DFT results

Measurements on KCr(SO4)2 (phase not stated) find a formation enthalpy of -2351 kJ/mol (298 K). We ran r2SCAN+U on trigonal chromium potassium sulfate (No. 147) and found that its enthalpy of formation is -1.93 eV per atom.
When cubic PtSbSe (No. 198) is calculated with r2SCAN meta-GGA, the enthalpy of formation is -0.47 eV per atom.
When hexagonal As2CaSr (No. 189) is calculated with r2SCAN+rVV10, the enthalpy of formation is -1.29 eV per atom.
When triclinic BiInO8Ta2 (No. 2) is calculated with r2SCAN meta-GGA, the enthalpy of formation is -2.50 eV per atom.
We ran r2SCAN+rVV10 on cubic cesium strontium chloride (No. 221) and found that its enthalpy of formation is -2.68 eV per atom.
When monoclinic CdMgSeTe (No. 9) is calculated with r2SCAN+rVV10, the enthalpy of formation is -0.92 eV per atom.
When TiP-type ZrAs (P63/mmc) is calculated with r2SCAN meta-GGA, the enthalpy of formation is -1.33 eV per atom.
We ran r2SCAN meta-GGA on rhombohedral Li16N8Nb2O (No. 148) and found that its enthalpy of formation is -1.02 eV per atom.